With HISS, we obtain for Ge on La's site in hexagonal La2O3 [P-3m1] (net spin 1 μB at charge 0 and 0 μB at charge -1, in a metastable form at charge -1) (remark: one charge is never the lowest (negative U); one vibration describes it poorly; such values missed their lab check) a dimensionless Huang–Rhys coupling constant S for the defect relaxing in charge state 0 from its charge -1 geometry of 47, a ħΩ (charge 0, 0/-1 configuration coordinate) of 37 meV, a dimensionless Huang–Rhys coupling constant S for the defect relaxing in charge state -1 from its charge 0 geometry of 76 and a ħΩ (charge -1, 0/-1 configuration coordinate) of 23 meV.

With HSE, we obtain for the vacancy–carbon complex (V_O–C_O) in beta-Ga2O3 [C2/m, #12] (on the O site with 4 Ga neighbours at a mean 2.01 Å and the O site with 3 Ga neighbours at a mean 1.87 Å, net spin 0 μB at charge +2 and 1 μB at charge +1, in a metastable form at charge +1) (remark: one charge is never the lowest (negative U); one vibration describes it poorly; such values missed their lab check) a dimensionless Huang–Rhys coupling constant S for the defect relaxing in charge state +2 from its charge +1 geometry of 61, a ħΩ (charge +2, +2/+1 configuration coordinate) of 34 meV and a ħΩ (charge +1, +2/+1 configuration coordinate) of 22 meV.

With DD-r2SCAN, we obtain for substitutional cadmium on the zirconium site (Cd_Zr) in monoclinic ZrO2 (net spin 0 μB at charge 0 and 1 μB at charge -1) (remark: a lower electronic state was found; one charge is never the lowest (negative U); one vibration describes it poorly; from an extrapolated curve; such values missed their lab check) a dimensionless Huang–Rhys coupling constant S for the defect relaxing in charge state -1 from its charge 0 geometry of 140.

Calculations on substitutional nitrogen on the oxygen site (N_O) in α-Al2O3 (net spin 0 μB at charge +1 and 1 μB at charge 0) with HISS (remark: the spin is unsure; a lower electronic state was found; one vibration describes it poorly; such values missed their lab check) yield a dimensionless Huang–Rhys coupling constant S for the defect relaxing in charge state +1 from its charge 0 geometry of 28, a ħΩ (charge +1, +1/0 configuration coordinate) of 76 meV, a dimensionless Huang–Rhys coupling constant S for the defect relaxing in charge state 0 from its charge +1 geometry of 100, a ħΩ (charge 0, +1/0 configuration coordinate) of 55 meV and an emission bandwidth at 0 K for electron capture by a center of charge +1 of 1.34 eV.

Calculations on substitutional silicon on the hafnium site (Si_Hf) in ordered Hf0.5Zr0.5O2 [Pc, #7] (net spin 0 μB at charge 0 and 1 μB at charge -1, in a metastable form at charge 0) with HISS (remark: one vibration describes it poorly; such values missed their lab check) yield a dimensionless Huang–Rhys coupling constant S for the defect relaxing in charge state 0 from its charge -1 geometry of 44, a ħΩ (charge 0, 0/-1 configuration coordinate) of 50 meV and a ħΩ (charge -1, 0/-1 configuration coordinate) of 31 meV.

Calculations on a selenium antisite on the zinc site (Se_Zn) in zinc-blende ZnSe [F-43m, #216] (net spin 0 μB at charge 0 and 1 μB at charge -1) with r²SCAN (remark: a lower electronic state was found; one vibration describes it poorly; from an extrapolated curve; such values missed their lab check) yield a dimensionless Huang–Rhys coupling constant S for the defect relaxing in charge state -1 from its charge 0 geometry of 95.

With HISS, we obtain for the antimony–arsenic complex (Sb_Si–As_Si) in diamond cubic Si (net spin 1 μB at charge +1 and 0 μB at charge 0) (remark: it has rearranged away from the named sites; the pair isn't bound at some charges; one vibration describes it poorly; from an extrapolated curve; such values missed their lab check) a dimensionless Huang–Rhys coupling constant S for the defect relaxing in charge state 0 from its charge +1 geometry of 21.

With HSE, we obtain for the oxygen–hydrogen complex (O_i–H_i) in m-HfO2 (net spin 1 μB at charge +2 and 0 μB at charge +1, in a metastable form at charge +1) (remark: the pair isn't bound at some charges; one vibration describes it poorly; one charge is only metastable; from an extrapolated curve; such values missed their lab check) a dimensionless Huang–Rhys coupling constant S for the defect relaxing in charge state +2 from its charge +1 geometry of 51.